Calculated properties

gas-phase dissociation Sn(nBu)Cl3 → Sn(nBu)Cl2 + Cl by B2GP-PLYP-D3(BJ)//ωB97X-D3(BJ) (remark: not checked against measurements) → bond dissociation energy at 0 K 3.73 eV
cleavage of the Co(CO)₂(NO)–NH₃ bond in gas-phase Co(CO)₂(NO)(NH₃) by B2GP-PLYP-D3(BJ)//ωB97X-D3(BJ) (remark: not checked against measurements) → bond dissociation energy at 0 K 1.04 eV
reaction MoCl₃Br(g) → MoCl₃(g) + Br(g) by CCSD(T)//ωB97X-D3(BJ) (remark: not checked against measurements; some of this molecule's thresholds have a large triples correction) → bond dissociation energy at 0 K 2.74 eV
gas-phase dissociation GeMe3(OPh) → GeMe3 + OPh by r2SCAN-D4//ωB97X-D3(BJ) (remark: not checked against measurements) → bond dissociation energy at 0 K 3.14 eV
cleavage of the Ru(CO)₂(OH₂)–CO bond in gas-phase Ru(CO)₃(OH₂) by r2SCAN-D4//ωB97X-D3(BJ) (remark: not checked against measurements) → bond dissociation energy at 0 K 1.82 eV
reaction CHFClI(g) → CHFI(g) + Cl(g) by PBE0-D3(BJ)//ωB97X-D3(BJ) (remark: not checked against measurements) → bond dissociation energy at 0 K 3.36 eV
gas-phase dissociation SiH(OMe)2 → Si(OMe)2 + H by r2SCAN-D4//ωB97X-D3(BJ) (remark: not checked against measurements) → bond dissociation energy at 0 K 1.92 eV
gas-phase dissociation TiCl3(OEt) → TiCl2(OEt) + Cl by r2SCAN-D4//ωB97X-D3(BJ) (remark: not checked against measurements) → bond dissociation energy at 0 K 4.30 eV